Calculated properties

Calculations on the reaction Hf(MeCp)2Me2 → C14H19Hf* + H* (by C-H scission, with the H going to the surface's N; Hf(MeCp)2Me2 = dimethylbis(methylcyclopentadienyl)hafnium) on pristine (100) surface of TiN (surface cell area 1.78 nm²) with r2SCAN+rVV10 (remark: this method missed its lab check on barriers) yield an Ea from the adsorbed state of 1.13 eV and an apparent barrier (transition state vs. separated reactants) of -0.09 eV.